[PBE0-D3(BJ)/SMD//B3LYP-D4] the aqueous cleavage of the Si-O bond of Si(OH)-O at a corner of the prism Si6O9, on the edge between its two triangles, whose other corners bear H (a cluster model of SiO2) by HF with H3O⁺, 3 further explicit waters, etchant at 1 mol/L, its parts already together, associative path (remark: this method missed its lab check; the change with temperature is unreliable): log10 of the Eyring rate per bond in s⁻¹ (80 °C, 1 mol/L of preassociated etchant) = 0.7
[PBEsol on r²SCAN geometries] Ir (iridium) (Fm-3m, cubic), slip by 1/2[1-10] on (111) (remark: not checked against measurements): unstable stacking fault energy (also relaxed sideways) = 720 mJ/m²
[r²SCAN + spin-orbit coupling] HfRhGe (P-62m, hexagonal), crystal structure from r2SCAN: product ρλ of resistivity and mean free path (constant mean free path, along a) = 25.3 ×10⁻¹⁶ Ω m², product ρλ of resistivity and mean free path (constant mean free path, along c) = 13.2 ×10⁻¹⁶ Ω m², product ρλ of resistivity and mean free path (constant mean free path, from the conductivity's mean over directions) = 19.4 ×10⁻¹⁶ Ω m²
[r²SCAN-D4//ωB97X-D3(BJ)] e + BOBr → O + BBr+ + 2e (dissociative ionization, gas phase) (remark: not checked against measurements): thermochemical threshold energy at 0 K = 17.78 eV
[r²SCAN+rVV10 on rescaled rev-vdW-DF2 geometries] single substitutional Ge impurity in the surface plane of Ta(110) (remark: the same calculation in rev-vdW-DF2 missed its lab check on pure metals): substitution energy (Ge taken from solid Ge, Ta returned to solid Ta) = -1.43 eV, segregation energy (from the like site 4.6 Å deep, negative if this site is favored) = -0.92 eV
[r²SCAN on r²SCAN+rVV10 geometries] (101) surface of α-cristobalite SiO2 with a single-silanol density of 4.9 nm⁻², N atom (in a molecule with no bond to the surface; bonded to H and 2 Si; accepting an H bond from O) of intact adsorbed SiMe3(NHSiMe3), adsorbed at a surface density of 0.61 × 10¹⁴ per cm²: Bader charge of N (ground state) = -1.93 e, Bader charge of N (with the core hole, counting its charge) = -1.54 e, adsorbate's gain of Bader electrons with the core hole (which overstates the charge transfer) = 0.09
[HSE06 on r²SCAN+rVV10 geometries] polar orthorhombic (Pca21) ZrO2 with Y on 6.25% of the cation sites and compensating vacancies on 1.56% of the O sites, (111) film at +2% biaxial strain, one quasi-random Zr30Y2O63 cell (remark: not checked against measurements): calculated band gap (counting any defect levels) = 4.91 eV
[binary-encounter-Bethe (BEB) theory on Hartree-Fock orbitals with an ωB97M-V threshold] gaseous ZrCp(NH2)3, name: triamido(cyclopentadienyl)zirconium (remark: not checked against measurements; Hartree-Fock's electronic state may differ from DFT's): total electron-impact ionization cross section at 10 eV = 0.419 Å², total electron-impact ionization cross section at 12 eV = 1.78 Å², total electron-impact ionization cross section at 15 eV = 4.01 Å², total electron-impact ionization cross section at 20 eV = 8.72 Å², total electron-impact ionization cross section at 30 eV = 15.6 Å², total electron-impact ionization cross section at 50 eV = 21.3 Å²
[r²SCAN+rVV10//rev-vdW-DF2] CH3N(CH2)CHCH(O)N(CH3)CH3(ads) on Co(0001) (remark: the same calculation in rev-vdW-DF2 missed its lab check): formation energy (against CH4(g), NH3(g), H2O(g) and H2(g)) = 6.44 eV
[ωB97M-V/SMD//B3LYP-D4] Si–H bond breaking by F⁻ attack on Si(GeH3)2(SiH3)-H in water (cluster model for SiGe), extra explicit waters: 3, etchant: 1 M, mechanism: associative (remark: this method missed its lab check): electronic energy of the reactant complex relative to the separated reactants = -24.2 kJ/mol, electronic energy of the first transition state relative to the separated reactants (Si-F forms) = -10.4 kJ/mol, electronic energy of the intermediate relative to the separated reactants (adduct) = -14.5 kJ/mol, electronic energy of the second transition state relative to the separated reactants (Si-H breaks and H transfer) = 69.6 kJ/mol, electronic energy of the product complex relative to the separated reactants = -49.0 kJ/mol
[rev-vdW-DF2//r²SCAN+rVV10] Cu2O(100) with 5.6 bridging OH per nm² (a model of copper's native oxide), reaction O-H* + Ru(C6H6)(chd) → O-Ru(chd)(C6H6·H)* (Ru(C6H6)(chd) = (benzene)(1,3-cyclohexadiene)ruthenium), 1.43 nm² cell (remark: r2SCAN+rVV10 missed its lab check on barriers; a lower path may exist): activation barrier (from the adsorbed state) = 1.74 eV, transition-state energy (relative to the separated reactants) = 1.00 eV
[LAK on r²SCAN geometries] Ga2O3 in the amorphous phase, Ga atom (neighbours O at 1.88, 1.89, 1.95, 1.95 and 2.07 Å; nearest metal Ga at 2.84 Å; 4.44 Å from the defect) at an O vacancy holding one H (charge 0; as H on metal; the missing O was bonded to 3 Ga; nearest metals Ga at 1.9 Å, Ga at 2.0 Å, Ga at 3.0 Å, Ga at 3.0 Å and Ga at 3.0 Å) (remark: a learned potential made the glass; this form is never the stable one in HSE06): net s spin on the atom (in its PAW sphere) = 0.004 electrons, net p spin on the atom (in its PAW sphere) = 0.002 electrons, net d spin on the atom (in its PAW sphere) = 0.001 electrons
[RPBE on rescaled rev-vdW-DF2 geometries] outdiffusion of atomic hydrogen at the nickel/silicon-terminated NiSi(111) surface, axes b < a < c, 1.3 H atoms/nm², from its most stable site 2.15 to 4.3 Å deep to that up to 2.15 Å deep (remark: not checked against measurements): overall barrier (without zero-point energy) = 0.20 eV
[r²SCAN ΔSCF on HSE06 geometries] a-HfO2 on a-In3GaZn2O8, Zn atom (bonded to 3 O at 1.84 to 2.07 Å and 1 N at 1.92 Å; bonded to the added N; 1.9 Å into the amorphous In3GaZn2O8 from the interface) at N on O's site with added H (charge +3; spin moment 1 μB; 1.8 Å into the amorphous In3GaZn2O8 from the interface) in a stack (remark: atoms' shifts narrowly missed their lab check; one small model of the interface; the mean of any spin-split line; includes a wider rearrangement of the stack; atoms move off their sites; a lower structure may be missing): core-level Zn 2p binding-energy shift (relative to the same atom without the defect) = 0.47 eV
[HSE06] oxygen vacancy in TaN(001)/a-SiO2/TaN(001) stack with 4.0 extra O atoms per nm², in a-SiO2, 9.9 Å from the outermost atomic plane of the electrode at interface 2, coordinated by 2 Si, 8.0×10¹³ cm⁻² (remark: one site in one model; not checked against measurements): formation energy at the electrode's Fermi level (against O2 molecules) = 5.52 eV, energy to move this site's O to the nearer interface (negative if favourable) = 2.22 eV
[PBEsol] NbSi2 (niobium disilicide) (P6222, hexagonal), randomly placed interstitial O atoms, 5.8 defects per 100 lattice sites: shortest distance from O to the nearest O = 2.35 Å, shortest distance from O to the nearest Nb = 2.04 Å, shortest distance from O to the nearest Si = 1.65 Å, shortest distance from Nb to the nearest Nb = 3.04 Å, shortest distance from Nb to the nearest Si = 2.34 Å, shortest distance from Si to the nearest Si = 2.30 Å
[optB88-vdW//r²SCAN+rVV10] bare Mo(110) slab, reaction MoO2Cl2 → MoO2Cl* + Cl* at a full inhibitor layer of isopropanol (bound by iPrOH → C3H7O* + ½ H2; 3.9 per nm²), 1.54 nm² supercell (remark: not checked against measurements; the inhibitors move aside, over an unknown barrier): reaction energy (from the separated reactants to the adsorbed products) = -3.85 eV
[r2SCAN] monoclinic hafnium dioxide, Hf-site Sr neighboring O-site N (Sr_Hf–N_O), charge -1, at a 3-fold site of O, C1 symmetry, local vibrational mode: the only one (remark: its lab check passed, but had no case like this; may lie within the host's longitudinal optical band): isotope shift of the harmonic wavenumber (¹⁵N in place of ¹⁴N at the defect's N) = -17.5 cm-1
[HSE06 on r²SCAN geometries] amorphous In-Ga-O with In:Ga = 3:1, In atom (bonded to 6 O; 3.88 Å from the defect) at an O vacancy (charge 0; the missing O was bonded to 2 In and 1 Ga; nearest metals Ga at 1.6 Å, In at 2.0 Å, In at 2.2 Å, Ga at 3.0 Å and In at 3.5 Å) (remark: such values missed their lab check, which had only other elements; a learned potential made the glass): quadrupole coupling C_Q of ¹¹⁵In = -107 MHz
[rev-vdW-DF2] the reaction BH2OC(CH3)(CHC(CH3)(O))* → acac* + BH2* on Rh(111), acac: acetylacetonate (remark: this method missed its lab check): activation barrier from the adsorbed reactant = 0.57 eV, energy of the transition state relative to the gas-phase reactant = -1.27 eV
[LAK on r²SCAN geometries] amorphous In-Zn oxide (In:Zn = 1:5), O atom (bonded to 3 Zn at 1.89 to 1.93 Å), defect-free, quenched sample 1 (remark: such values missed their lab check; a learned potential made the glass): quadrupole coupling C_Q of ¹⁷O = 2.81 MHz
[HSE06 on r²SCAN geometries] In-Ga-Zn oxide (amorphous, 10:1:1 metal atomic ratio), In atom (bonded to 6 O at 2.12 to 2.38 Å), defect-free quenched configuration #2 (remark: such values missed their lab check, which had only other elements; a learned potential made the glass): quadrupole coupling C_Q of ¹¹⁵In = -140 MHz
[LC-ωPBE-D3(BJ)/SMD//B3LYP-D4] H3O⁺-assisted cleavage of the Si–N bond of Si(NH2)3-NHSiH3 (a Si3N4 model cluster) by H3PO4 in water, 3 additional explicit water molecules, 1 M preassociated etchant, associative pathway (remark: this method missed its lab check): Gibbs energy of the reactant complex relative to the separated reactants (25 °C) = -54.9 kJ/mol, Gibbs energy of the first transition state relative to the separated reactants (Si-O forms, 25 °C) = -39.1 kJ/mol, Gibbs energy of the first intermediate relative to the separated reactants (adduct, 25 °C) = -119.1 kJ/mol, Gibbs energy of the second transition state relative to the separated reactants (H transfer, 25 °C) = -104.9 kJ/mol, Gibbs energy of the second intermediate relative to the separated reactants (adduct, 25 °C) = -114.9 kJ/mol, Gibbs energy of the third transition state relative to the separated reactants (Si-O forms, 25 °C) = -90.8 kJ/mol
[r²SCAN-D4//ωB97X-D3(BJ)] gaseous AlH(NH2)2, name: diamidohydridoaluminium (remark: this method's mean absolute error is over its lab check's limit): vertical ionization energy = 8.89 eV